| formula | system | theory | remark | solute segregation energy from its most stable site in bulk Ru to the most favourable segregation site (negative for exothermic segregation) [eV] |
|---|---|---|---|---|
| Al solute at the (11-22)[1-100] STGB in hcp Ru | 1.06 solute atoms per nm² | DFT (PBEsol) | the same calculation in r2SCAN missed its lab check | -0.34 |